Calculated properties

Q: What does r²SCAN+D3(BJ) give for Ta2Se [#129] (uniaxial [110] strain of -1.6%)?
A: The mean transverse strain is 0.485 %.

Q: What does HISS+SOC give for LuScSe2 [P4/mmm]?
A: The volume is 21 Å³ per atom.

Q: What does DFT (r2SCAN) give for Ni4Au [#166] (2 GPa)?
A: The density of states within about 0.2 eV of the Fermi level is 1.124 states/eV per atom, the spin polarisation near the Fermi level is -74.21 % and the largest spin moment on one atom is 0.847 μB.

Task: estimate the CHGNet 0.3.0+D3(BJ) (machine-learned potential) result for Rb2BiSbO4 [#5] (uniaxial [100] strain of -1.5%).
Answer: volume 20 Å³ per atom